Computed values

An O atom (bonded to 2 In, 1 Ga and 1 Zn; to 1 In, 1 Ga and 1 Zn without the defect; 2.86 Å from the defect) at an O vacancy holding two H (charge 0; as two H on metals; the missing O was bonded to 2 Ga and 1 Zn; nearest metals Ga at 1.7 Å, Ga at 1.9 Å, Zn at 3.4 Å, In at 3.9 Å and Ga at 4.1 Å) in amorphous InGaZnO4 of low density (5.24 g/cm³) was studied in HSE06 on r²SCAN geometries (remark: such values missed their lab check; a learned potential made the glass), where its quadrupole coupling C_Q of ¹⁷O equals 3.50 MHz.
An O atom (bonded to 3 In and 1 Zn at 2.00 to 2.26 Å) in amorphous indium gallium zinc oxide with an atomic ratio of In:Ga:Zn = 2:1:1 (quenched, defect-free, sample ID 3) was studied in DFT (r2SCAN) (remark: such values missed their lab check; a learned potential made the glass), where its quadrupole coupling C_Q of ¹⁷O equals 3.20 MHz and its field-gradient asymmetry η equals 0.88.
Within DFT (r2SCAN), an O atom (bonded to 2 Ga and 1 Zn; 2.42 Å from the defect) at an O vacancy holding one H (charge -1; as H on metal; the missing O was bonded to 2 Ga and 1 Zn; nearest metals Ga at 1.4 Å, Zn at 1.5 Å, Ga at 2.1 Å, Zn at 3.1 Å and Ga at 3.3 Å) in amorphous gallium zinc oxide with an atomic Ga:Zn ratio of 2:1 (remark: such values missed their lab check; a learned potential made the glass; metals trap two of the electrons, and in HSE06 such forms are almost never as stable as charge +1) is found to have a quadrupole coupling C_Q of ¹⁷O of 5.07 MHz and a field-gradient asymmetry η of 0.36.
Within r²SCAN with semicore states, an O atom (bonded to 1 Ga and 3 Zn at 1.86 to 2.07 Å) in amorphous In-Ga-Zn oxide (In:Ga:Zn = 1:3:2) (defect-free, quenched sample 5) (remark: such values missed their lab check; a learned potential made the glass) is found to have a quadrupole coupling C_Q of ¹⁷O of -3.06 MHz.
Within HSE06 on r²SCAN geometries, an O atom (bonded to 1 In and 2 Ga; 3.15 Å from the defect) at an O vacancy (charge 0; the missing O was bonded to 4 In; nearest metals In at 1.8 Å, In at 2.2 Å, In at 2.3 Å, In at 2.4 Å and Ga at 3.6 Å) in amorphous indium gallium oxide with an atomic In:Ga ratio of 3:1 (remark: such values missed their lab check; a learned potential made the glass) is found to have a quadrupole coupling C_Q of ¹⁷O of 6.03 MHz.